- Ho2C2Te [C2/c], temperature: 300, grain: 1: Boltzmann equation in r²SCAN (remark: without scattering by electrons; metallic, and in good metals electrons carry most of the heat; the lattice part leaves out scattering by electrons, so may be too high) average κL at 300 K (BTE, r2SCAN) 2.21 W/m-K, smallest eigenvalue of the κL tensor at 300 K (r2SCAN-BTE) 1.80 W/m-K, ratio of κL in the most conductive direction to that in the least conductive at 300 K (Boltzmann transport, r²SCAN) 1.53, r2SCAN-BTE mean phonon thermal conductivity κph at 300 K with 1 nm grains 0.443 W/m-K
- AgMg₂InS₄ [Pmn2₁], temperature: 300: Boltzmann equation in r²SCAN average κL at 300 K (BTE, r2SCAN) 2.47 W/m-K, r2SCAN phonon thermal conductivity κph in the direction of poorest heat conduction at 300 K 2.07 W/m-K, κph anisotropy (most conductive over least conductive direction) at T = 300 K in r2SCAN 1.43, average frequency-normalised phonon broadening at 300 K at the r2SCAN level 2.3 %, relative coherence contribution to the lattice thermal conductivity at 300 K (BTE, r2SCAN) 5.83 %
- Y₂CSe [P6₃/mmc], temperature: 300: Boltzmann equation in r²SCAN average κL at 300 K (BTE, r2SCAN) 8.42 W/m-K, smallest eigenvalue of the κL tensor at 300 K (r2SCAN-BTE) 7.99 W/m-K, ratio of κL in the most conductive direction to that in the least conductive at 300 K (Boltzmann transport, r²SCAN) 1.08, average frequency-normalised phonon linewidth at 300 K (Boltzmann transport, r2SCAN) 1.76 %, relative coherence contribution to the lattice thermal conductivity at 300 K (BTE, r2SCAN) 2.04 %
- Ba₂CrNbO₆ [R-3m], temperature: 300: Boltzmann equation in r²SCAN (remark: without scattering by spins) average κL at 300 K (BTE, r2SCAN) 3.82 W/m-K, r2SCAN phonon thermal conductivity κph in the direction of poorest heat conduction at 300 K 3.75 W/m-K, κph anisotropy (most conductive over least conductive direction) at T = 300 K in r2SCAN 1.06